Formula	Space group	Case	Functional	Remark	Result
TlAuS2	Cmcm, orthorhombic	-	PBE0	doubtful: the step to a band edge, which was taken from another method's bands, may not hold here	theoretical minimum direct band gap 2.272 eV
Ga4Al2P3As3	Pm	+3.6% uniaxial strain along [100]	DFT (PBEsol)	doubtful	effective mass of electrons 0.19 mₑ